DFT results

MgScNO (space group #123), at 3 gigapascals by DFT (r2SCAN) → computed bandgap energy 1.25 eV
CrB-type NbB, (010) plane strained biaxially by +1.5% by DFT-PBEsol → lowest optical phonon frequency at Γ (imaginary shown as negative) 216.3 cm^-1
YCoGa2 (space group Cmcm) by DFT (LDA) → density of states within about 0.2 eV of the Fermi energy 0.818 states/eV per atom
Fe2Ni3Au (space group #123) by rev-vdW-DF2 → density of states within about 0.2 eV of the Fermi energy 0.821 states/eV per atom, spin polarization around the Fermi energy -58.97 %, maximum atom-resolved spin moment 2.596 μ_B